DFT results

crystal	symmetry	case	method	remark	result
SrCuScTe3	Cmcm, orthorhombic	temperature: 600, bands: hse06, doping: 19	Boltzmann transport with scattering in proportion to the density of states (r²SCAN's bands fitted to HSE06's, with spin-orbit coupling)	-	S (ne = 10¹⁹ cm⁻³, T = 600 K, τ⁻¹ ∝ DOS) -273 uV/K; Seebeck coefficient at 600 K and a hole concentration of 10¹⁹ cm⁻³ (scattering rate proportional to the DOS) 190 uV/K
Ca4TiSn3Si4O20	P-1	-	PBE0	without LO-TO splitting	top zone-centre optical mode 992 cm^-1